compound  case  theory  remark  result
gas-phase protolysis NbCp(CO)4 + HCOOH → Nb(HCOO)(CO)4 + CpH  -  ωB97X-D3(BJ)  -  activation entropy at 298 K and 1 bar relative to the separated reactants on the singlet surface -176.5 J/(mol K); zero-point energy of the singlet transition state relative to the separated reactants -11.5 kJ/mol
gas-phase formation of TaH2I3 and HI from TaHI4 and H2 by protonolysis  -  ωB97X-D3(BJ)  -  activation entropy at 298 K and 1 bar relative to the separated reactants on the singlet surface -104.1 J/(mol K); zero-point energy of the singlet transition state relative to the separated reactants 6.0 kJ/mol
gas-phase protolysis Sc(Me-amd)3 + H2O2 → Sc(Me-amd)2(OOH) + HMe-amd  HMe-amd: N,N'-dimethylacetamidine, Me-amd: N,N'-dimethylacetamidinate  ωB97X-D3(BJ)  -  activation entropy at 298 K and 1 bar relative to the separated reactants on the singlet surface -199.8 J/(mol K); zero-point energy of the singlet transition state relative to the separated reactants 1.5 kJ/mol
gas-phase protolysis Cu(dmap)2 + HN(CH3)2 → Cu(N(CH3)2)(dmap) + Hdmap  Hdmap: 1-dimethylamino-2-propanol, dmap: 1-dimethylamino-2-propoxide  ωB97X-D3(BJ)  -  activation entropy at 298 K and 1 bar relative to the separated reactants on the doublet surface -182.7 J/(mol K); ZPVE term in the enthalpy barrier for the doublet channel with respect to infinitely separated reactants -7.2 kJ/mol
gas-phase formation of Al(NH2)3 and C2H6 from Al(C2H5)(NH2)2 and NH3 by protonolysis  -  ωB97X-D3(BJ)  -  activation entropy at 298 K and 1 bar relative to the separated reactants on the singlet surface -145.4 J/(mol K); zero-point energy of the singlet transition state relative to the separated reactants -3.8 kJ/mol
gas-phase ligand exchange between RhCl3 and SiH2Cl2 to form RhHCl2 and SiHCl3  -  ωB97X-D3(BJ)  a ground state's spin is unsure  activation entropy at 298 K and 1 bar relative to the separated reactants on the singlet surface -184.9 J/(mol K); zero-point energy of the singlet transition state relative to the separated reactants 1.7 kJ/mol
gas-phase reaction CoCp(CO) + Si(OH)3(Si(OH)3) → Co(Si(OH)3)2Cp(CO)  second reactant: a molecular model of an oxygen vacancy, which is an Si-Si bond; surface modeled: silica  ωB97X-D3(BJ)  another of the model's groups binds in the highest saddle, which may lie too low; spin-contaminated  activation entropy at 298 K and 1 bar relative to the separated reactants on the singlet surface -221.4 J/(mol K); zero-point energy of the singlet transition state relative to the separated reactants 6.6 kJ/mol
the gas-phase protolysis ZrF4 + HN(CH3)2 → Zr(N(CH3)2)F3 + HF  -  ωB97X-D3(BJ)  -  activation entropy at 298 K and 1 bar relative to the separated reactants on the singlet surface -134.5 J/(mol K); zero-point energy of the singlet transition state relative to the separated reactants -4.7 kJ/mol
gas-phase formation of GeCl3OCH(CH3)2 and HCl from GeCl4 and CH3CH(CH3)OH by protonolysis  -  ωB97X-D3(BJ)  -  activation entropy at 298 K and 1 bar relative to the separated reactants on the singlet surface -173.0 J/(mol K); zero-point energy of the singlet transition state relative to the separated reactants -5.2 kJ/mol
gas-phase ligand exchange between Sn(CH3)4 and AlCl3 to form Sn(CH3)3Cl and Al(CH3)Cl2  -  ωB97X-D3(BJ)  -  activation entropy at 298 K and 1 bar relative to the separated reactants on the singlet surface -170.8 J/(mol K); zero-point energy of the singlet transition state relative to the separated reactants 5.0 kJ/mol
gas-phase addition pathway from OsO4 + H2S to OsO3(OH)(SH)  -  ωB97X-D3(BJ)  -  activation entropy at 298 K and 1 bar relative to the separated reactants on the singlet surface -135.9 J/(mol K); zero-point energy of the singlet transition state relative to the separated reactants 1.1 kJ/mol
gas-phase ligand exchange between CoCl2 and SiH2I2 to form CoClI and SiH2ClI  -  ωB97X-D3(BJ)  -  ΔS‡ at 298 K and 1 bar, quartet path, relative to separated reactants -159.9 J/(mol K); zero-point term in ΔH‡ for the quartet pathway, referenced to separated reactants 2.3 kJ/mol
reaction Cu(acac) + CH3CH2I → Cu(C2H5)(acac)I in the gas phase  acac: acetylacetonate  ωB97X-D3(BJ)  -  activation entropy at 298 K and 1 bar relative to the separated reactants on the singlet surface -165.4 J/(mol K); zero-point energy of the singlet transition state relative to the separated reactants -0.3 kJ/mol
gas-phase ligand exchange between SiF(CH3)3 and Al(CH3)3 to form Si(CH3)4 and Al(CH3)2F  -  ωB97X-D3(BJ)  -  activation entropy at 298 K and 1 bar relative to the separated reactants on the singlet surface -181.0 J/(mol K); zero-point energy of the singlet transition state relative to the separated reactants 9.5 kJ/mol
gas-phase addition Mo((CH3)3CN)2Cl2 + SiH4 → MoH(SiH3NC(CH3)3)((CH3)3CN)Cl2  -  ωB97X-D3(BJ)  -  activation entropy at 298 K and 1 bar relative to the separated reactants on the singlet surface -169.3 J/(mol K); zero-point energy of the singlet transition state relative to the separated reactants 11.3 kJ/mol
gas-phase protolysis of the aluminum complex Al(CH3CH(CH3)O)(CH3)F by HF to give Al(CH3CH(CH3)O)F2 + CH4  -  ωB97X-D3(BJ)  -  activation entropy at 298 K and 1 bar relative to the separated reactants on the singlet surface -146.2 J/(mol K); zero-point energy of the singlet transition state relative to the separated reactants 1.9 kJ/mol
gas-phase protolysis Pt(CH3)2(cod) + (CH3)3CNH2 → Pt((CH3)3CNH)(CH3)(cod) + CH4  cod: 1,5-cyclooctadiene  ωB97X-D3(BJ)  -  activation entropy at 298 K and 1 bar relative to the separated reactants on the singlet surface -194.5 J/(mol K); zero-point energy of the singlet transition state relative to the separated reactants -7.8 kJ/mol
the gas-phase protolysis Rh(NH2)2F4 + NH3 → Rh(NH2)3F3 + HF  -  ωB97X-D3(BJ)  spin-contaminated  activation entropy at 298 K and 1 bar relative to the separated reactants on the doublet surface -160.0 J/(mol K); ZPVE term in the enthalpy barrier for the doublet channel with respect to infinitely separated reactants 4.3 kJ/mol
gas-phase formation of Ni(CH2CHCH2)(PH2) and CH3CHCH2 from Ni(CH2CHCH2)2 and PH3 by protonolysis  -  ωB97X-D3(BJ)  -  activation entropy at 298 K and 1 bar relative to the separated reactants on the singlet surface -142.1 J/(mol K); zero-point energy of the singlet transition state relative to the separated reactants 2.5 kJ/mol
the gas-phase reaction CoCp2 + SiF(OSiH3)3 → CoCpF + Si(OSiH3)3(cyclo[CHCHCHCHCH])  second reactant: a molecular model of a fluoride; surface modeled: silica  ωB97X-D3(BJ)  spin-contaminated  activation entropy at 298 K and 1 bar relative to the separated reactants on the doublet surface -205.6 J/(mol K); ZPVE term in the enthalpy barrier for the doublet channel with respect to infinitely separated reactants 4.8 kJ/mol
gas-phase oxidative addition Rh(C2H4)2(acac) + Si2H6 → Rh(C2H4)2(SiH3)2(acac)  acac: acetylacetonate  ωB97X-D3(BJ)  -  activation entropy at 298 K and 1 bar relative to the separated reactants on the singlet surface -176.8 J/(mol K); zero-point energy of the singlet transition state relative to the separated reactants 8.7 kJ/mol
gas-phase silyl group transfer between Ti(CH3)Cl3 and SiH2Cl2 producing Ti(SiHCl2)(CH3)Cl2 and HCl  -  ωB97X-D3(BJ)  -  activation entropy at 298 K and 1 bar relative to the separated reactants on the singlet surface -172.4 J/(mol K); zero-point energy of the singlet transition state relative to the separated reactants -1.3 kJ/mol
the gas-phase ligand exchange TiH3I + SiH4 → TiH4 + SiH3I  -  ωB97X-D3(BJ)  -  activation entropy at 298 K and 1 bar relative to the separated reactants on the singlet surface -140.7 J/(mol K); zero-point energy of the singlet transition state relative to the separated reactants 8.0 kJ/mol
gas-phase oxidative addition IrCp + H2O → IrHCp(OH)  -  ωB97X-D3(BJ)  -  transition-state entropy relative to the separated reactants at 298 K and 1 bar for the triplet pathway -151.8 J/(mol K); change in zero-point energy on going from the free reactants to the triplet transition state -1.6 kJ/mol